Computed values

Compound; Symmetry; Method; Remark; Result
SrPdAu4In; I-4m2; r2SCAN; metallic, and in good metals electrons carry most of the heat; "bulk modulus divided by modulus of rigidity 3.84; compressional wave velocity 3.29 km s⁻¹; transverse sound velocity 1.45 km s⁻¹; Debye sound velocity v_D 1.63 km s⁻¹; Debye temperature 178 K; glass limit of κ_lat 0.46 W m-1 K-1"
SrPdAl4; Pmma; r2SCAN; -; "nearest-neighbour Pd–Al distance 2.38 Å; nearest-neighbour Sr–Pd distance 3.12 Å"